Relaxed structures from a DFT study of these cases:
- the reaction Sr(dmae)* + F* + Hdmae(g) → Sr(dmae)2* + HF(g) (dmae = 2-dimethylaminoethoxide) at a top Sr atom (originally bonded to 7 F) on SrF2(111)
- the reaction Sr(dmae)2* → Sr vacancy + Sr(dmae)2(g) (dmae = 2-dimethylaminoethoxide) at a top Sr atom (originally bonded to 7 F) on SrF2(111)
- the reaction Sr* + 2 F* → Sr vacancy + SrF2(g) at a top Sr atom (originally bonded to 7 F) on SrF2(111)
- the reaction Sr* + 2 F* + 2 Hdmae(g) → Sr vacancy + Sr(dmae)2(g) + 2 HF(g) (dmae = 2-dimethylaminoethoxide) at a top Sr atom (originally bonded to 7 F) on SrF2(111)
- the etch reaction SrF2(s) + 2 Hdmae(g) → Sr(dmae)2(g) + 2 HF(g) (dmae = 2-dimethylaminoethoxide) of bulk SrF2 (Fm-3m)
- a top Sr atom (originally bonded to 7 F) carrying 1 dmae (the surface has 1 F fewer; dmae = 2-dimethylaminoethoxide) on SrF2(111)
- a top Sr atom (originally bonded to 7 F) carrying 2 dmae (the surface has 2 F fewer; dmae = 2-dimethylaminoethoxide) on SrF2(111)

They can include metastable forms and reference structures, such as a clean host or a free molecule. Learned potentials proposed many of the starting structures, and made any amorphous part.

A slab (C8F52H20N2O2Sr27), relaxed in r2SCAN+rVV10 with the first 18 atoms held:
111
Lattice="12.2258 0 0 6.1129 10.5879 0 0 0 27.5" pbc="T T F"
F 2.039 3.528 6.001
F 6.114 3.528 6.001
F 10.19 3.528 6
F 4.077 7.057 6.001
F 8.152 7.057 6.001
F 12.227 7.057 6.001
F 6.114 10.587 6.001
F 10.19 10.587 6
F 14.265 10.586 6.001
Sr 4.076 2.352 6.808
Sr 8.152 2.352 6.808
Sr 12.227 2.352 6.808
Sr 6.114 5.881 6.809
Sr 10.189 5.881 6.808
Sr 14.265 5.881 6.808
Sr 8.152 9.41 6.808
Sr 12.227 9.41 6.808
Sr 16.302 9.41 6.809
F 12.227 4.706 7.648
F 10.191 8.233 7.647
F 14.263 8.234 7.649
F 2.037 1.174 7.653
F 6.114 1.177 7.654
F 10.191 1.175 7.653
F 4.078 4.704 7.655
F 8.15 4.703 7.653
F 6.115 8.236 7.653
F 8.155 2.348 9.285
F 4.073 2.35 9.286
F 12.228 2.355 9.282
F 6.113 5.885 9.285
F 10.186 5.878 9.283
F 14.266 5.88 9.283
F 8.157 9.408 9.284
F 12.226 9.415 9.285
F 16.3 9.409 9.283
Sr 2.03 1.173 10.133
Sr 6.115 1.188 10.135
Sr 10.199 1.171 10.133
Sr 4.083 4.701 10.136
Sr 8.142 4.694 10.13
Sr 12.226 4.705 10.121
Sr 6.114 8.244 10.133
Sr 10.193 8.23 10.118
Sr 14.263 8.234 10.121
F 0.005 0.002 10.973
F 4.077 0 10.972
F 8.153 -0.001 10.972
F 2.038 3.53 10.972
F 6.109 3.531 10.977
F 10.187 3.528 10.971
F 8.153 7.047 10.966
F 12.231 7.055 10.966
F 16.299 7.06 10.97
F 2.017 1.184 12.619
F 6.128 1.194 12.622
F 10.202 1.178 12.611
F 4.074 4.712 12.626
F 8.137 4.667 12.623
F 12.225 4.709 12.593
F 6.107 8.247 12.607
F 10.213 8.216 12.586
F 14.253 8.228 12.6
Sr 10.186 3.527 13.446
Sr 14.262 3.542 13.44
Sr 8.155 7.04 13.417
Sr 12.226 7.053 13.448
Sr 16.294 7.072 13.434
Sr 10.195 10.578 13.422
Sr 14.27 10.578 13.437
Sr 6.101 3.546 13.535
Sr 6.135 10.578 13.53
F 8.219 9.34 14.216
F 4.029 2.314 14.289
F 10.184 5.876 14.284
F 14.262 5.886 14.286
F 6.097 5.962 14.253
F 12.225 9.414 14.277
F 16.27 9.401 14.304
O 8.198 2.3 14.542
O 12.22 2.432 14.497
C 8.132 1.97 15.891
C 12.07 2.603 15.867
H 8.324 0.888 16.083
H 2.172 1.35 16.056
H 6.02 1.581 16.098
H 11.263 3.327 16.127
H 8.199 4.557 16.187
N 0.408 0.216 16.263
H 10.717 0.985 16.276
H 12.975 3.039 16.336
N 6.313 3.623 16.273
C 6.772 2.257 16.524
H 8.91 2.486 16.483
H 4.307 3.095 16.514
H 8.512 10.236 16.465
C 11.716 1.306 16.59
H 4.642 4.835 16.61
H 6.841 5.608 16.591
H 6.737 8.749 16.565
H 17.289 9.338 16.573
C 1.779 0.524 16.652
C 7.266 4.618 16.75
C 5.008 3.843 16.885
C 6.083 9.562 16.889
H 6.828 2.045 17.609
H 1.852 0.794 17.718
H 11.679 1.487 17.682
H 7.493 4.49 17.822
H 5.054 3.781 17.985
H 6.115 9.618 17.99

A slab (C8F52H20N2O2Sr27), relaxed in r2SCAN+rVV10 with the first 18 atoms held:
111
Lattice="12.2258 0 0 6.1129 10.5879 0 0 0 27.5" pbc="T T F"
F 2.039 3.528 6.001
F 6.114 3.528 6.001
F 10.19 3.528 6
F 4.077 7.057 6.001
F 8.152 7.057 6.001
F 12.227 7.057 6.001
F 6.114 10.587 6.001
F 10.19 10.587 6
F 14.265 10.586 6.001
Sr 4.076 2.352 6.808
Sr 8.152 2.352 6.808
Sr 12.227 2.352 6.808
Sr 6.114 5.881 6.809
Sr 10.189 5.881 6.808
Sr 14.265 5.881 6.808
Sr 8.152 9.41 6.808
Sr 12.227 9.41 6.808
Sr 16.302 9.41 6.809
F 8.152 4.706 7.645
F 10.187 8.233 7.646
F 2.039 1.177 7.655
F 6.116 1.174 7.652
F 10.188 1.174 7.654
F 4.075 4.704 7.654
F 12.229 4.702 7.652
F 6.115 8.234 7.651
F 14.265 8.236 7.655
F 4.08 2.348 9.285
F 12.224 2.346 9.285
F 8.152 2.355 9.282
F 6.111 5.883 9.282
F 10.194 5.88 9.281
F 14.267 5.885 9.285
F 8.15 9.415 9.285
F 12.222 9.409 9.284
F 16.305 9.41 9.284
Sr 2.035 1.185 10.135
Sr 6.124 1.171 10.132
Sr 10.178 1.169 10.137
Sr 4.07 4.703 10.134
Sr 8.153 4.71 10.114
Sr 12.241 4.694 10.128
Sr 6.113 8.237 10.128
Sr 10.184 8.231 10.116
Sr 14.267 8.244 10.137
F 4.073 0.002 10.972
F 12.223 0.002 10.985
F 2.049 3.524 10.975
F 6.116 3.532 10.962
F 10.192 3.53 10.964
F 4.08 7.061 10.977
F 8.143 7.059 10.965
F 12.226 7.051 10.96
F 14.264 10.584 10.979
F 2.017 1.188 12.629
F 6.146 1.178 12.609
F 10.168 1.183 12.618
F 4.077 4.721 12.624
F 8.157 4.721 12.582
F 12.251 4.676 12.61
F 6.115 8.234 12.613
F 10.16 8.215 12.582
F 14.276 8.234 12.618
Sr 6.128 3.546 13.422
Sr 10.193 3.538 13.433
Sr 12.222 7.032 13.41
Sr 8.149 7.059 13.447
Sr 16.303 7.066 13.449
Sr 10.187 10.577 13.42
Sr 12.213 0.001 13.458
Sr 2.072 3.52 13.531
Sr 14.243 10.581 13.543
F 4.171 2.321 14.244
F 12.161 9.332 14.194
F 6.118 5.886 14.284
F 10.194 5.879 14.282
F 14.256 5.928 14.296
F 8.153 9.419 14.286
F 16.328 9.402 14.323
O 12.18 2.338 14.526
O 8.164 2.44 14.498
C 11.944 2.519 15.883
C 8.08 2.642 15.871
H 5.798 1.24 16.017
H 10.921 2.902 16.095
H 12.678 4.529 16.138
H 1.935 1.141 16.162
H 7.071 2.985 16.188
H 8.758 3.444 16.229
N 7.63 0.233 16.281
N 2.067 3.242 16.268
H 11.995 1.568 16.447
H 11.789 10.109 16.404
H 9.484 1.135 16.456
C 12.885 3.528 16.538
H 14.856 5.239 16.503
C 6.226 0.436 16.619
H 3.523 1.789 16.573
H 3.96 4.067 16.597
H 13.661 8.754 16.577
H 15.288 9.456 16.641
C 8.439 1.389 16.665
C 2.453 1.914 16.732
C 2.921 4.256 16.876
C 14.245 9.61 16.922
H 12.682 3.559 17.626
H 6.098 0.691 17.685
H 8.355 1.594 17.75
H 2.229 1.772 17.802
H 2.848 4.254 17.976
H 14.172 9.661 18.021

A slab (C8F52H20N2O2Sr27), relaxed in r2SCAN+rVV10 with the first 18 atoms held:
111
Lattice="12.2258 0 0 6.1129 10.5879 0 0 0 27.5" pbc="T T F"
F 2.039 3.528 6.001
F 6.114 3.528 6.001
F 10.19 3.528 6
F 4.077 7.057 6.001
F 8.152 7.057 6.001
F 12.227 7.057 6.001
F 6.114 10.587 6.001
F 10.19 10.587 6
F 14.265 10.586 6.001
Sr 4.076 2.352 6.808
Sr 8.152 2.352 6.808
Sr 12.227 2.352 6.808
Sr 6.114 5.881 6.809
Sr 10.189 5.881 6.808
Sr 14.265 5.881 6.808
Sr 8.152 9.41 6.808
Sr 12.227 9.41 6.808
Sr 16.302 9.41 6.809
F 12.226 4.705 7.65
F 10.192 8.233 7.647
F 14.263 8.234 7.647
F 2.037 1.174 7.652
F 6.115 1.177 7.653
F 10.191 1.175 7.656
F 4.078 4.704 7.652
F 8.151 4.703 7.656
F 6.114 8.237 7.652
F 4.074 2.35 9.284
F 8.158 2.35 9.287
F 12.225 2.355 9.283
F 6.116 5.886 9.285
F 10.186 5.877 9.284
F 14.264 5.88 9.282
F 8.156 9.407 9.284
F 12.228 9.415 9.285
F 16.298 9.411 9.283
Sr 2.028 1.17 10.131
Sr 6.118 1.189 10.131
Sr 10.199 1.174 10.139
Sr 4.084 4.701 10.128
Sr 8.146 4.695 10.137
Sr 12.222 4.703 10.124
Sr 6.114 8.245 10.132
Sr 10.193 8.229 10.118
Sr 14.261 8.234 10.119
F 4.081 0 10.962
F 8.157 0.002 10.976
F 12.223 0.002 10.975
F 2.037 3.53 10.962
F 6.113 3.534 10.973
F 10.187 3.527 10.989
F 8.154 7.048 10.971
F 12.228 7.05 10.968
F 16.299 7.06 10.961
F 2.018 1.179 12.607
F 6.132 1.198 12.615
F 10.206 1.192 12.633
F 4.072 4.707 12.614
F 8.148 4.671 12.636
F 12.22 4.698 12.605
F 6.115 8.249 12.605
F 10.211 8.218 12.587
F 14.242 8.226 12.593
Sr 14.266 3.536 13.425
Sr 8.157 7.053 13.424
Sr 12.225 7.051 13.449
Sr 16.288 7.066 13.418
Sr 10.202 10.584 13.41
Sr 14.266 10.579 13.441
Sr 10.19 3.525 13.48
Sr 6.1 3.554 13.524
Sr 6.117 10.572 13.536
F 6.095 5.971 14.238
F 8.226 9.381 14.223
F 4.03 2.312 14.276
F 10.183 5.881 14.296
F 14.262 5.882 14.277
F 12.225 9.414 14.275
F 16.256 9.373 14.267
O 12.249 2.407 14.536
O 8.168 2.305 14.564
C 8.056 1.989 15.914
C 12.606 2.564 15.87
H 1.954 1.098 16.016
H 13.367 3.366 16.025
H 8.222 0.907 16.12
H 5.933 1.636 16.074
H 8.154 4.579 16.199
N 0.15 0.117 16.306
H 10.53 1.101 16.275
N 6.254 3.673 16.256
C 0.986 1.305 16.49
C 6.687 2.3 16.515
H 8.826 2.497 16.524
H 11.753 2.894 16.493
H 4.238 3.171 16.464
H 7.884 9.405 16.536
H 4.593 4.908 16.553
H 6.806 5.65 16.581
C 7.213 4.654 16.748
H 6.291 8.655 16.721
H 16.575 9.985 16.709
C 11.034 0.316 16.835
C 4.941 3.914 16.842
C 6.883 9.547 16.939
H 1.178 1.491 17.565
H 6.719 2.088 17.601
H 7.421 4.524 17.823
H 11.045 0.595 17.902
H 4.966 3.86 17.943
H 6.941 9.665 18.034

A slab (C8F52H20N2O2Sr27), relaxed in r2SCAN+rVV10 with the first 18 atoms held:
111
Lattice="12.2258 0 0 6.1129 10.5879 0 0 0 27.5" pbc="T T F"
F 2.039 3.528 6.001
F 6.114 3.528 6.001
F 10.19 3.528 6
F 4.077 7.057 6.001
F 8.152 7.057 6.001
F 12.227 7.057 6.001
F 6.114 10.587 6.001
F 10.19 10.587 6
F 14.265 10.586 6.001
Sr 4.076 2.352 6.808
Sr 8.152 2.352 6.808
Sr 12.227 2.352 6.808
Sr 6.114 5.881 6.809
Sr 10.189 5.881 6.808
Sr 14.265 5.881 6.808
Sr 8.152 9.41 6.808
Sr 12.227 9.41 6.808
Sr 16.302 9.41 6.809
F 8.153 4.706 7.648
F 6.117 8.233 7.643
F 10.188 8.233 7.648
F 2.039 1.177 7.658
F 6.114 1.175 7.656
F 10.188 1.175 7.651
F 4.074 4.703 7.656
F 12.228 4.703 7.654
F 14.264 8.236 7.652
F 4.076 2.351 9.289
F 8.149 2.355 9.282
F 12.226 2.351 9.286
F 6.112 5.874 9.282
F 10.194 5.879 9.283
F 14.264 5.883 9.286
F 8.156 9.416 9.285
F 12.22 9.411 9.285
F 16.305 9.408 9.281
Sr 2.039 1.192 10.141
Sr 6.119 1.175 10.139
Sr 10.178 1.172 10.129
Sr 4.066 4.698 10.139
Sr 8.155 4.702 10.124
Sr 12.235 4.697 10.132
Sr 6.121 8.227 10.107
Sr 10.188 8.234 10.12
Sr 14.263 8.247 10.131
F 4.074 0.004 10.984
F 8.143 0.007 10.971
F 6.113 3.529 10.977
F 10.195 3.526 10.971
F 14.26 3.534 11.001
F 4.08 7.058 10.957
F 8.155 7.05 10.961
F 12.227 7.052 10.967
F 6.115 10.582 10.953
F 2.028 1.2 12.636
F 6.127 1.189 12.633
F 10.172 1.171 12.601
F 4.074 4.7 12.627
F 8.156 4.701 12.597
F 12.232 4.683 12.626
F 6.136 8.21 12.576
F 10.175 8.223 12.591
F 14.27 8.261 12.602
Sr 4.066 0.001 13.442
Sr 6.107 3.542 13.449
Sr 8.162 7.044 13.442
Sr 4.097 7.07 13.411
Sr 12.227 7.054 13.42
Sr 6.108 10.55 13.402
Sr 10.201 3.518 13.451
Sr 14.25 10.583 13.532
Sr 14.242 3.565 13.552
F 14.308 5.974 14.198
F 12.166 9.355 14.246
F 4.09 2.338 14.328
F 6.118 5.888 14.281
F 10.199 5.877 14.292
F 8.153 9.398 14.259
F 16.347 9.39 14.282
O 12.16 2.255 14.497
O 8.152 2.436 14.498
H 1.505 1.507 15.641
C 12.674 1.849 15.724
C 8.383 2.619 15.854
H 6.129 1.307 16.117
H 9.183 3.369 16.061
H 9.814 1.05 16.178
H 12.13 0.977 16.151
N 7.922 0.218 16.283
N 13.469 4.084 16.349
H 11.921 5.496 16.319
H 7.499 3.029 16.38
H 13.564 6.164 16.438
H 3.034 2.993 16.542
H 3.218 4.75 16.47
C 8.824 1.337 16.554
H 13.886 8.752 16.642
H 15.54 9.388 16.572
H 12.064 10.196 16.553
C 6.557 0.499 16.713
C 12.616 2.964 16.755
H 11.58 3.317 16.795
C 12.907 5.361 16.771
C 2.599 3.94 16.865
C 14.527 9.591 16.921
H 8.921 1.521 17.641
H 6.509 0.785 17.777
H 12.881 2.599 17.762
H 12.798 5.423 17.867
H 2.632 3.983 17.967
H 14.532 9.674 18.021

A molecule (C8H20N2O2Sr), relaxed in r2SCAN+rVV10:
33
C8H20N2O2Sr
Sr 0.948 -1.17 0.378
O -1.214 -1.618 0.849
C -1.975 -0.967 1.784
C -1.105 -0.339 2.883
N 0.025 0.419 2.319
C -0.432 1.591 1.572
C 0.954 0.837 3.361
H -2.69 -1.634 2.305
H -2.607 -0.171 1.338
H -0.674 -1.144 3.49
H -1.708 0.301 3.554
H -1.131 1.28 0.796
H 0.425 2.069 1.096
H -0.945 2.311 2.228
H 0.483 1.521 4.084
H 1.315 -0.035 3.91
H 1.805 1.35 2.908
O 2.034 0.601 -0.508
C 1.906 1.046 -1.798
C 1.449 -0.076 -2.742
N 0.301 -0.82 -2.192
C -0.892 0.022 -2.101
C 0.005 -2.001 -2.993
H 2.853 1.434 -2.221
H 1.192 1.892 -1.885
H 2.268 -0.795 -2.851
H 1.212 0.318 -3.747
H -0.671 0.906 -1.505
H -1.688 -0.538 -1.609
H -1.228 0.352 -3.096
H -0.287 -1.739 -4.023
H 0.886 -2.644 -3.049
H -0.814 -2.558 -2.535
